First-principles data

| crystal | symmetry | case | functional | remark | result |
|---|---|---|---|---|---|
| bare NiSi(010), in the setting Pnma, whose b is the shortest axis | - | Cl atom (bonded to W, and to Ni of the surface; one of 2 alike) of intact adsorbed WCl5, coverage 0.89 per nm² | RPBE ΔSCF on r2SCAN+rVV10 geometries | not checked against measurements; the thin slab distorts; the surface is metastable, as it has a lower form; at best metastable, as a reacted form is lower | ΔBE(Cl 2p3/2) vs. Cl bonded to H in HCl(g) (adsorbate-free surface work function Φ added) -4.58 eV |
| gaseous SeBr(NH2) | - | name: amidobromoselenium | binary-encounter-Bethe (BEB) theory on G0W0 levels//ωB97X-D3(BJ) | not checked against measurements | electron-impact total ionization cross section (TICS) at 10 eV 0.238 Å²; electron-impact total ionization cross section (TICS) at 12 eV 1.08 Å²; electron-impact total ionization cross section (TICS) at 15 eV 2.92 Å²; electron-impact total ionization cross section (TICS) at 20 eV 5.63 Å²; electron-impact total ionization cross section (TICS) at 30 eV 9.04 Å²; electron-impact total ionization cross section (TICS) at 50 eV 11.4 Å² |
| initially bare Ir(100), after adsorbing 20.4 F per nm² | - | 1.18 nm² cell | r2SCAN+rVV10 | a rebuilt layer, which a real surface needn't reach | nbb,broken per simulation cell 16 |
| a Ge dangling bond (backed by three Si) near the interface of SiO2 on relaxed Si0.75Ge0.25(001) | - | 0.5 Å into the Si0.75Ge0.25 from interface 2, total charge 0, reaction: Ge• + HCl → Ge-Cl + H | r²SCAN | one path at one site in one model; not checked against measurements | ΔE of reaction, isolated reactants to isolated products 1.30 eV |
| capacitor stack at 0 V (film: wurtzite AlN (0001), both electrodes: Ru (0001)) | - | 8 cation planes thick, hcp Ru strained to fit the film, abrupt single-domain model, with 1 N added for each outermost cation at its top interface, polarized toward the top interface | LDA on r2SCAN+rVV10 geometries | the same calculation in HSE06 missed its lab check | electron SBH at the interface on the tail side of the polarization vector 2.71 eV; n-type Schottky barrier with polarisation pointing towards the interface 2.82 eV; hole SBH at the interface on the tail side of the polarization vector 1.61 eV; φBp at the interface where P points from the film into the electrode 1.50 eV |
| Rh | Fm-3m | cleavage through a sheet of Au on Rh sites in the (111) plane, 4.0 Au per nm² or 1 per 4 primitive cells of the plane, neutral cell, cut between atomic planes 2.19 Å apart | r²SCAN | not checked against measurements; r2SCAN probably overstates the clean faces' magnetism | ideal work of separation to form two relaxed surfaces 3.84 J/m² |
| a-InGaZnO (In:Ga:Zn = 2:1:2) | - | O atom (bonded to 3 In; 2.09 Å from the defect) at interstitial H (charge +1; as a hydroxyl; nearest metals Zn at 2.5 Å, Zn at 2.6 Å, In at 2.8 Å, In at 2.8 Å and In at 3.2 Å) | HSE06 on r2SCAN geometries | such values missed their lab check; a learned potential made the glass; includes a lasting rearrangement of the glass | electric quadrupole coupling constant C_Q of the O-17 nucleus 4.34 MHz |
| orthorhombic Sb2Se3 | Pnma | B on Se's site, on the 4c site with 5 Sb neighbours at a mean 3.00 Å | r2SCAN+rVV10 with HSE06 band edges | - | zero-phonon line for hole capture in charge state -1 0.72 eV; Franck–Condon shift for hole capture at charge -1 0.36 eV; average phonon energy for hole capture in charge state -1 13 meV; lower limit of the Huang-Rhys parameter for hole capture at q = -1 26.7; classical NMP hole-capture barrier (initial charge state -1) 0.09 eV; PL band width W(300 K) for hole capture by the -1 state 0.32 eV |